Computed values

DFT-r2SCAN gives the Gd5Te7 (31-1) surface (C2/m) a work function of 3.49 eV.

DFT-r2SCAN predicts that the Hg6Th (101) surface (P4/mmm) has a work function of 3.99 eV.

DFT-r2SCAN gives the (105) surface of LaMn2Si2 (I4/mmm) a work function of 3.46 eV.

DFT-r2SCAN predicts that the Sn7Ru3 (110) surface (Im-3m) has a work function of 4.32 eV.

DFT-r2SCAN gives the Ir2CaBa3O9 (01-12) surface (P-3m1) a work function of 3.90 eV.

DFT-r2SCAN gives the Bi4Ti4Hf (210) surface (I4/m) a work function of 4.02 eV.

DFT-r2SCAN gives the (111) surface of Ce3GeTe2 (C2/m) a work function of 2.90 eV.

DFT-r2SCAN predicts that the Al4Mo2Zr (001) surface (I4/mmm) has a work function of 3.88 eV.

DFT-r2SCAN gives the InPd2Dy2 (201) surface (P4/mbm) a work function of 3.59 eV.

DFT-r2SCAN predicts that the Ti6O (0001) surface (P-31c) has a work function of 4.29 eV.

DFT-r2SCAN predicts that the ZrLa6O12 (0001) surface (R-3) has a work function of 5.71 eV.

r²SCAN+rVV10 gives the (012) surface of Hf2NiAs (P21/m) (no spin) a work function of 3.86 eV.

DFT-r2SCAN gives the In2PdSr (170) surface (Cmcm) a work function of 3.11 eV.

DFT-r2SCAN gives the Ru3ThC (110) surface (Pm-3m) a work function of 3.78 eV.

DFT-r2SCAN predicts that the Al6Co (100) surface (Cmcm) (NSP calculation) has a work function of 4.23 eV.

DFT-r2SCAN predicts that the (130) surface of Dy4GaS2 (Cmcm) has a work function of 3.18 eV.